DFT results

## Li2TlGaSe2Te2 (P1, triclinic)
PET-OMAD-S (machine-learned potential) results
remark: without LO-TO splitting
highest phonon wavenumber at q = 0 (without LO–TO splitting): 424 cm⁻¹

## IrGe (P6_3mc, hexagonal)
PET-OMAD-S (machine-learned potential) results
remark: without LO-TO splitting
highest phonon wavenumber at q = 0 (without LO–TO splitting): 275 cm⁻¹

## NbZr2Ru4Ge2Si2 (Immm, orthorhombic)
PET-OMAD-S (machine-learned potential) results
remark: without LO-TO splitting
highest phonon wavenumber at q = 0 (without LO–TO splitting): 439 cm⁻¹

## Cs6AgAuS2 (P-6m2, hexagonal)
DFT (PBEsol) results
remark: without LO-TO splitting
highest phonon wavenumber at q = 0 (without LO–TO splitting): 223 cm⁻¹

## NaLiH2S2 (Pm, monoclinic)
SevenNet-l3i5+D3(BJ) (machine-learned potential) results
remark: without LO-TO splitting
highest phonon wavenumber at q = 0 (without LO–TO splitting): 2607 cm⁻¹

## ZrNiZnSi2 (I-4m2, tetragonal)
SevenNet-0 (machine-learned potential) results
remark: without LO-TO splitting
highest phonon wavenumber at q = 0 (without LO–TO splitting): 488 cm⁻¹

## LiZrCoSi (F-43m, cubic)
MACE-MPA-0+D3(BJ) (machine-learned potential) results
remark: without LO-TO splitting
highest phonon wavenumber at q = 0 (without LO–TO splitting): 568 cm⁻¹

## BaSrCa4P2Bi2 (I4mm, tetragonal)
DFT (PBEsol) results
remark: without LO-TO splitting
highest phonon wavenumber at q = 0 (without LO–TO splitting): 335 cm⁻¹

## SrPbO2 (P-3m1, trigonal)
DFT (PBEsol) results
remark: without LO-TO splitting
highest phonon wavenumber at q = 0 (without LO–TO splitting): 455 cm⁻¹

## Sr2AuP (R3m)
N12 results
remark: without LO-TO splitting
highest phonon wavenumber at q = 0 (without LO–TO splitting): 219 cm⁻¹

## diphosphorus trisulfide (P2S3) (Pnma, orthorhombic)
rev-vdW-DF2 results
remark: without LO-TO splitting
highest phonon wavenumber at q = 0 (without LO–TO splitting): 497 cm⁻¹

## PdSiP2 (Ima2)
MACE-MPA-0 (machine-learned potential) results
remark: without LO-TO splitting
highest phonon wavenumber at q = 0 (without LO–TO splitting): 415 cm⁻¹

## C6H14O5 (C2, monoclinic), at 3 GPa
r²SCAN+D3(BJ) results
remark: without LO-TO splitting
highest phonon wavenumber at q = 0 (without LO–TO splitting): 3332 cm⁻¹

## TaCoNiAl5 (Pmm2, orthorhombic)
MACE-MPA-0 (machine-learned potential) results
remark: without LO-TO splitting
highest phonon wavenumber at q = 0 (without LO–TO splitting): 383 cm⁻¹

## C17H13F3O5S (P-1, triclinic), at 0.5 GPa
HSE06+D3(BJ) results
remark: doubtful: the cell isn't fully relaxed; without LO-TO splitting
highest phonon wavenumber at q = 0 (without LO–TO splitting): 3266 cm⁻¹

## Cs4Ag2PBi (Amm2, orthorhombic)
DFT (PBEsol) results
remark: without LO-TO splitting
highest phonon wavenumber at q = 0 (without LO–TO splitting): 297 cm⁻¹